First-principles data

[r2SCAN+rVV10] orthorhombic CuGeO3, Te on the Ge site, 1 out of 6 (remark: not the ground state): total spin moment m_s of the cell = 6 Bohr magnetons, maximum atom-resolved spin moment = 0.710 Bohr magnetons
[r2SCAN+SOC] Ir7Rh (Fm-3m), Au substituting for Ir (next to 10 Ir and 2 Rh), 1 in 28: electronic density of states near the Fermi level (within about 0.4 eV) = 0.967 states/eV per atom
[DFT (LDA)] NbMo3S7Se (Cm), neutral Mo vacancy (next to 5 S and 1 Se), 24-atom cell (remark: doubtful: the cell, or its vacuum, may be too small for this result): electronic density of states near the Fermi level (within about 0.4 eV) = 0.452 states/eV per atom
[HSE12] La2Cu6P3 (P31m), neutral Cu vacancy (10-fold site), 33-atom supercell: electronic density of states near the Fermi level (within about 0.4 eV) = 0.290 states/eV per atom
[DFT (r2SCAN)] HgTlInPbBr4 (Cm): orientationally averaged effective hole mass (harmonic average) = 0.644 mₑ, arithmetic mean of the Voigt and Reuss shear moduli = 7.18 GPa, VRH Young's modulus = 18.82 GPa, excess enthalpy over a mechanical mixture of C2/m HgTl2PbBr4 and C2/m HgIn2PbBr4 = -0.340 meV/atom, isotropic Poisson ratio (VRH) = 0.311, longitudinal sound speed in the polycrystalline material = 2.024 km/s
[MACE-MPA-0 (machine-learned potential)] La3P2S (P-3m1): bulk modulus K = 74 GPa
[DFT (r2SCAN)] Sn4GeSi9 (Cm), neutral Sn vacancy (site 2 of 4), 42-atom cell, from the pure elements: E_form = -0.2 eV
[SevenNet-0 (machine-learned potential)] MgMo3S4 (P-1), Ca on the Mg site, 1 out of 4: substitution energy E_sub = -1.3 eV